Computed values

KSb (space group P21/c), (010) surface, 10.6 Å film by HSE06@PBE (remark: doubtful: the step to a band edge, which was taken from another method's bands, may not hold here) → CBM depth below vacuum 3.16 eV
gold (Au) (space group No. 229), (110) face, 11.5 Å slab by GGA-PBEsol → E_vac − EF 5.27 eV; vs lab value: Au (fcc, Fm-3m): work function 5.2 eV (single crystal, (110) face)
HfPtBi (space group I4mm), (110) surface, 7.2 Å film by SevenNet-0 (machine-learned potential) → surface energy σ 0.76 J m⁻²
SrPbHfTiO6 (space group I-4) by DFT-LDA (remark: doubtful: it includes the strain energy of another functional's geometry) → enthalpy of mixing ΔH_mix from the I4/m end members Sr2HfTiO6 and Pb2HfTiO6 -0.928 meV/atom
LaHg2 (space group No. 191), strontium substitutional on lanthanum, -3% (0001) epitaxial strain, dopant fraction 1/12 by GGA-PBE → density of states N(E) averaged over approximately EF ± 0.4 eV 0.802 states/eV per atom
ReTcO6 (space group No. 123), neutral antisite rhenium on the technetium sublattice, cell size N_atoms = 32 by GGA-PBEsol → avg. 1NN radial relaxation around the defect (+ outward, − inward) 0.002 Å, maximum atomic displacement in the host lattice 0.021 Å
Si2CGe (space group No. 115) by SCAN → density of states N(E) averaged over approximately EF ± 0.4 eV 0.162 states/eV per atom
GaAlInP3 (space group No. 156), magnesium substitutional on aluminum, substituted fraction x = 1/4 by PBE+D3(BJ) (remark: doubtful: it includes the strain energy of another functional's geometry) → ΔE_sub 0.90 eV
MoMn (space group Cmmm), (010) surface, 10.6 Å film by GGA-PBE (remark: doubtful) → density of states N(E) averaged over approximately EF ± 0.2 eV 1.118 states/eV per atom, near-EF spin polarization 25.81 %, highest spin moment of any atom 2.143 μ_B
IGZO (InGaZnO4) (space group No. 160), (11-20) face, 6.6 Å slab by DFT-LDA → ionization energy 6.59 eV
Sn2S2SeTe (space group P3m1), Al substituting for Sn (next to 3 S and 3 Se), 1 in 8 by vdW-DF-C09 → density of states N(E) averaged over approximately EF ± 0.4 eV 0.301 states/eV per atom
Ag3Au, (111) film, ~7 Å thick, outermost Ag replaced by Mg by GGA-PBE → E_vac − EF 4.00 eV
WMoSe2Te2 (space group No. 156) by r²SCAN+rVV10 → cell length a 3.414 Å, unit-cell parameter c 27.37 Å
SnSeS(110) surface (space group No. 74), 5.4 Å slab by PBE+D3(BJ) → CBM depth below vacuum 4.80 eV
delafossite copper indium oxide(11-20) surface (space group No. 166), 9.9 Å slab by GGA-PBEsol → surface energy σ 0.96 J m⁻²
paraelectric antimony sulfoiodide (space group No. 62), neutral vacant antimony site, 24-atom supercell, elemental reference states by r²SCAN+D3(BJ) → defect formation enthalpy ΔHf 2.94 eV
Hf3ZrSe8 (space group No. 164), neutral vacant hafnium site (site 1 of 2), cell size N_atoms = 36 by GGA-PBE (remark: doubtful: the moment doesn't fit the electron count, so bands are partly filled on this k-mesh) → net spin magnetic moment per cell 2.123 μ_B, highest spin moment of any atom 0.369 μ_B
PbCdSSe (space group No. 160), neutral vacant selenium site, cell size N_atoms = 28 by HSE06@PBE → calculated largest gap near EF 0.954 eV, calculated electronic gap between occupied and empty levels 0.954 eV
WMo(001) surface (space group No. 47), 6.7 Å slab by GGA-PBEsol → density of states N(E) averaged over approximately EF ± 0.2 eV 0.871 states/eV per atom
Hf2ZrSe6 (space group No. 162), sheet, 2L by PBE0@PBE → calculated energy gap 1.81 eV
ZrNi4As2(001) surface (space group No. 136), 9.3 Å slab by GGA-PBEsol → density of states N(E) averaged over approximately EF ± 0.2 eV 0.820 states/eV per atom
YHfZr2 (space group No. 25) by TPSS → density of states N(E) averaged over approximately EF ± 0.4 eV 1.062 states/eV per atom
Ge2BiSbTe2Se3 (space group No. 8) by MACE-MPA-0 (machine-learned potential) (remark: doubtful: the cell and its end members may not have kept one structure) → enthalpy of mixing ΔH_mix from the Cm end members Ge2BiSbTe5 and Ge2BiSbSe5 4.844 meV/atom
GaAl2Sb3(010) surface (space group No. 44), 13.1 Å slab by r²SCAN → mean NN distance 2.662 Å, film thickness (nucleus to nucleus) 11.45 Å, shortest interatomic distance 2.646 Å